| Compound | Space group | Functional | Remark | Calculated energy gap [eV] |
|---|---|---|---|---|
| NaPr9Si6O24S2 | P3 | DFT (r2SCAN) | 4f levels left out | 3.6 |
| In2Al4As6H | C2 | r2SCAN+rVV10 | - | 0.0 |
| Cs2Rb11Ag2P5 | P63/mmc | hybrid DFT (HSE06) | - | 0.8 |
| Li7BiS2 | C2/m | HSE06 with spin-orbit coupling | - | 1.7 |
| Li2In5As3Te4 | I-4m2 | r2SCAN+rVV10 | - | 0.9 |
| CsTaW3S8 | P-6m2 | r2SCAN+rVV10 | - | 1.8 |
| Y2Cu2O5 | Pna21 | hybrid DFT (HSE06) | - | 3.6 |
| RhPdAuIn2 | Amm2 | hybrid DFT (HSE06) | - | 0.0 |
| Si(CN2)2 | I4122 | hybrid DFT (HSE06) | - | 5.4 |
| Zn3SnO2F6 | P2/m | DD-r2SCANH with spin-orbit coupling | - | 6.7 |
| Mg2HfB3 | P-3m1 | DFT (r2SCAN) | - | 0.0 |
| Ca2LaYGa2O8 | P21/m | HSEsol | - | 5.1 |
| OsIn2Ga | P42/mnm | evGW0 | - | 0.8 |
| La2MgO4 | Cmce | hybrid DFT (HSE06) | - | 4.8 |
| ZrCu2As2 | Pnma | r2SCAN+rVV10 | - | 0.0 |
| K2MgGeTe4 | I-42m | hybrid DFT (HSE06) | - | 1.3 |